First-principles data

At the r2SCAN+rVV10 level, a surface O atom (bonded to 2 Hf, and to Mo of the adsorbate; 0.1 Å below the adsorbate-free surface's top heavy atom) beside intact adsorbed MoF6 on aminated monoclinic HfO2(001), with 3.8 bridging NH2 and 3.8 bridging OH per nm² (coverage 0.95 per nm²) (remark: the surface is metastable, as it has a lower form; at best metastable, as a reacted form is lower) shows a shortest bond length O-Hf of 2.20 Å, a longest bond length O-Hf of 2.31 Å and a bond length O-Mo (to the adsorbate) of 1.87 Å.